Computed values

Formula & Case & Theory & Remark & Result \\
\hline
N(CH3)2 adlayer on the Mo(110) surface & surface cell area 1.12 nm² & rev-vdW-DF2 & the surface itself rearranges; a forced packing, past saturation & adlayer formation energy per adsorbate at 7.1 nm⁻², from CH4(g), NH3(g) and H2(g) 2.03 eV \\
CsCl-type RuSi(110) slab with Ru/Si termination and a CN adsorbate layer & surface cell area 0.97 nm² & optB88-vdW//rev-vdW-DF2 & not checked against measurements; the surface itself rearranges; at best metastable in rev-vdW-DF2 & adlayer formation energy per adsorbate at 12.3 nm⁻², from CH4(g), NH3(g) and H2(g) 3.15 eV \\
surface-bound CHC on the mixed Si/Ti-terminated (0001) plane of Ti5Si3 & surface cell area 1.44 nm² & r²SCAN+rVV10//rev-vdW-DF2 & not checked against measurements; the surface itself rearranges; a forced packing, past saturation; run without spin, with rev-vdW-DF2's change with spin added; the program warned about an electronic state & ΔE_f per adsorbate at 9.0 nm^-2 vs. CH4(g) and H2(g), mean 3.40 eV \\
F-covered Ir(111) surface (atomic F adlayer) & surface cell area 1.03 nm² & optB88-vdW//rev-vdW-DF2 & at best metastable in rev-vdW-DF2; a forced packing, past saturation & mean formation energy per adsorbate at 21.3 per nm², against F2(g) -1.42 eV \\
layer of adsorbed NH on Si-terminated C49 TiSi2(021) (lattice parameters a < c < b) & surface cell area 1.36 nm² & rev-vdW-DF2 & not checked against measurements; the surface itself rearranges; a forced packing, past saturation & ΔE_f per adsorbate at 16.2 nm^-2 vs. NH3(g) and H2(g), mean -0.26 eV \\
NH2 adlayer on the Pt(111) surface & surface cell area 1.29 nm² & r²SCAN+rVV10//rev-vdW-DF2 & - & ΔE_f per adsorbate at 11.7 nm^-2 vs. NH3(g) and H2(g), mean 0.29 eV \\
Si-terminated PtSi(011) bearing a NH2 adlayer (axes b < a < c) & surface cell area 1.58 nm² & rev-vdW-DF2 & not checked against measurements; the surface itself rearranges; lies above a mixture of thinner and denser layers in rev-vdW-DF2 & ΔE_f per adsorbate at 7.0 nm^-2 vs. NH3(g) and H2(g), mean -0.82 eV; ΔE_f per adsorbate at 7.6 nm^-2 vs. NH3(g) and H2(g), mean -0.78 eV \\
CH adlayer on the Ni(111) surface & surface cell area 0.85 nm² & optB88-vdW//rev-vdW-DF2 & not checked against measurements & ΔE_f per adsorbate at 1.2 nm^-2 vs. CH4(g) and H2(g), mean 1.03 eV; ΔE_f per adsorbate at 4.7 nm^-2 vs. CH4(g) and H2(g), mean 1.02 eV; ΔE_f per adsorbate at 7.1 nm^-2 vs. CH4(g) and H2(g), mean 1.09 eV; ΔE_f per adsorbate at 9.4 nm^-2 vs. CH4(g) and H2(g), mean 1.16 eV; ΔE_f per adsorbate at 10.6 nm^-2 vs. CH4(g) and H2(g), mean 1.27 eV; ΔE_f per adsorbate at 11.8 nm^-2 vs. CH4(g) and H2(g), mean 1.36 eV \\
atomic nitrogen adsorbed as a layer on Al-terminated θ-CuAl2(001) & surface cell area 1.46 nm² & RPBE//rev-vdW-DF2 & not checked against measurements; the surface itself rearranges; lies above a mixture of thinner and denser layers in rev-vdW-DF2 & mean formation energy per adsorbate at 2.7 per nm², against N2(g) -1.26 eV; mean formation energy per adsorbate at 5.5 per nm², against N2(g) -1.29 eV; mean formation energy per adsorbate at 8.2 per nm², against N2(g) -1.29 eV; mean formation energy per adsorbate at 11.6 per nm², against N2(g) -1.15 eV; mean formation energy per adsorbate at 12.3 per nm², against N2(g) -1.06 eV; mean formation energy per adsorbate at 13.0 per nm², against N2(g) -1.01 eV \\
adsorbate layer of OH on TaSi2(10-12) with Si termination & surface cell area 1.53 nm² & RPBE//rev-vdW-DF2 & not checked against measurements; the surface itself rearranges & ΔE_f per adsorbate at 3.9 nm^-2 vs. H2O(g) and H2(g), mean -0.69 eV; ΔE_f per adsorbate at 5.9 nm^-2 vs. H2O(g) and H2(g), mean -0.70 eV; ΔE_f per adsorbate at 7.9 nm^-2 vs. H2O(g) and H2(g), mean -0.67 eV; ΔE_f per adsorbate at 9.8 nm^-2 vs. H2O(g) and H2(g), mean -0.62 eV; ΔE_f per adsorbate at 11.8 nm^-2 vs. H2O(g) and H2(g), mean -0.61 eV \\
N(CH3)2 adlayer on the Ni-terminated δ-Ni2Si(100) surface (lattice parameters b < a < c) & surface cell area 1.05 nm² & r²SCAN+rVV10//rev-vdW-DF2 & not checked against measurements; a forced packing, past saturation; may be too high, as it was run without spin & adlayer formation energy per adsorbate at 6.7 nm⁻², from CH4(g), NH3(g) and H2(g) 2.22 eV \\
adsorbed layer of C atoms on Al-terminated Al3Ti(110) & surface cell area 1.4 nm² & RPBE//rev-vdW-DF2 & not checked against measurements; the surface itself rearranges & ΔE_f per adsorbate at 10.7 nm^-2 vs. CH4(g) and H2(g), mean 2.18 eV; ΔE_f per adsorbate at 12.1 nm^-2 vs. CH4(g) and H2(g), mean 2.18 eV; ΔE_f per adsorbate at 12.9 nm^-2 vs. CH4(g) and H2(g), mean 2.21 eV \\